Simulation summary

Crystal	Symmetry	System	Theory	Result
Y2MgBe2Si2O10	P21/c, #14	-	DFT (r2SCAN)	computed energy band gap 5.60 eV
MgZnSnIrSbO8	P2, #3	-	hybrid DFT (HSE06)	average volume per atom 11.9 Å3/atom
BaGa4O7	P-31c	-	DFT (r2SCAN)	average volume per atom 12.8 Å3/atom
KTl7U2O10	Cm, #8	-	DFT (r2SCAN)	computed E_g (direct) 1.96 eV
NaCa3Mn8O16	Pm, #6	-	r²SCAN+U	largest local moment 3.36 Bohr magnetons; μ_0M_s 0.00 T; min(E_non-FM) − E_FM -21 meV per magnetic atom
GdSc22NbTe12Se24	Pm, #6	-	r²SCAN+rVV10	total magnetic moment per atom 0.00 μ_B/atom
ordered Cs0.5Rb0.5Zn4SbTe3O16	P2, #3	-	DFT (r2SCAN)	density 5.70 g/cc; energy above the convex hull of competing phases 51 meV/atom; atomisation energy per atom 3.84 eV atom⁻¹
GeSi2N4	R-3, #148	(11-20) face	DFT (r2SCAN)	surface energy σ 2.47 J/m^2
beta-cupric selenide	-	(100) face	DFT (r2SCAN)	workfunction 5.41 eV
CoNi3Pt2	P-3m1, #164	-	DFT (r2SCAN)	heat of formation -0.02 eV atom⁻¹
Co2Sn3	C2/c, #15	-	DFT (r2SCAN)	heat of formation 0.14 eV atom⁻¹
Na2CdO2	C2/c, #15	neutral cadmium vacancy (V_Cd), Cd-rich chemical potentials	DFT (r2SCAN)	ΔE_f 4.50 eV
LaO (lanthanum monoxide)	Cmcm, #63	(010) face	r²SCAN+rVV10	workfunction 2.65 eV
Y3O3SeF	R-3m	-	r²SCAN+rVV10	average volume per atom 16.0 Å3/atom
wurtzite-derived Mg2SbN3	Cmc21, #36	(100) face	the study of adsorption in HSE06+D4 (starting from r²SCAN+rVV10's structures)	oxygen adsorption energy E_ads at the HSE06-D4 level 1.83 eV; sulfur adsorption energy E_ads at the HSE06-D4 level -0.53 eV; HSE06-D4 adsorption energy of O relative to that of S 2.37 eV
LiMgZnBeScSe5	P1	-	DFT (r2SCAN)	average volume per atom 20.5 Å3/atom
Sc2GeS	R-3m	-	DFT (r2SCAN)	heat of formation -1.52 eV atom⁻¹
YCdPSe	P3m1, #156	-	r²SCAN+rVV10	density 5.14 g/cc; energy above the convex hull of competing phases 25 meV/atom; atomisation energy per atom 4.26 eV atom⁻¹
Zr14Nb3C16O2	P-3m1, #164	(0001) face	DFT (r2SCAN)	surface energy σ 0.20 J/m^2
Ca2GaSbO6	P21/c, #14	-	r²SCAN+rVV10	shear modulus G 92 GPa; modulus of elasticity 236 GPa
YThCu6Be4	P6/mmm, #191	-	DFT (r2SCAN)	average volume per atom 13.7 Å3/atom
9R-barium ruthenium trioxide	R-3m, #166	-	r²SCAN, for its lowest face	surface energy 0.84 J/m^2; Φ 2.75 eV
RbAlF4 (rubidium tetrafluoroaluminate)	P4/mbm, #127	-	r²SCAN+rVV10	heat of formation -3.70 eV atom⁻¹
Mo4MnSiB2	I4/mcm	-	DFT (r2SCAN)	largest local moment 2.62 Bohr magnetons; μ_0M_s 0.00 T; abs((N_↑ − N_↓)/(N_↑ + N_↓)) at E_F 0.00 %; min(E_non-FM) − E_FM -27 meV per magnetic atom